Calculated properties

r2SCAN meta-GGA predicts that TaCrSi4 in No. 12 has a second-order elastic constant C44 of 200 GPa, a second-order elastic constant C55 of 183 GPa, a second-order elastic constant C66 of 205 GPa, a second-order elastic constant C15 of -7.7 GPa, a second-order elastic constant C25 of -19.8 GPa and a second-order elastic constant C35 of 57.8 GPa.
r2SCAN+rVV10 gives Cs2Li3Br5 in No. 12 an electron effective mass along b of 0.36 m0, a m_e* (5° from [100]) of 0.38 m0 and an electron effective mass at 5° from c* of 0.41 m0.
r2SCAN meta-GGA gives LaAu2Sb in No. 59 a lanthanum 5d density of states at the Fermi energy per eV per lanthanum atom of 0.50, a lanthanum 4f density of states at the Fermi energy per eV per lanthanum atom of 0.10, a gold 5d density of states at the Fermi energy per eV per gold atom of 0.050, an antimony 5s density of states at the Fermi energy per eV per antimony atom of 0.044 and an antimony 5p density of states at the Fermi energy per eV per antimony atom of 0.35.
r2SCAN meta-GGA predicts that Hg3AsO4 in No. 14 has a calculated band gap volume deformation potential of 1.78 eV and a calculated direct band gap deformation potential ∂E_g,dir/∂ln V of 0.09 eV.
r2SCAN meta-GGA predicts that K6ZnO4 in No. 186 has a calculated minimum vertical gap between the valence and conduction bands of 2.12 eV.
r2SCAN+rVV10 predicts that C12H22BN in No. 4 has an electron DOS effective mass of 4.0 m0, a N_C (300 K) of 2e+20 cm⁻³, a ΔE to next CB of 0.02 eV, a hole effective mass of 4.7 m0, a hole DOS effective mass of 8.2 m0 and an effective density of states at the valence band edge at 300 K of 5.9e+20 cm⁻³.
r2SCAN+U predicts that Eu2H3Cl in No. 164 has a mean Eu spin magnetic moment including the spin polarization it induces of 6.99 Bohr magnetons.
r2SCAN meta-GGA predicts that MnCoSb in P4/nmm has an interband ε_2 at 0.5 eV of 46, an interband ε_2 at 0.75 eV of 26, an interband ε_2 at 1 eV of 22, an interband ε_2 at 1.25 eV of 17, an interband ε_2 at 1.5 eV of 13 and an interband ε_2 at 2 eV of 14.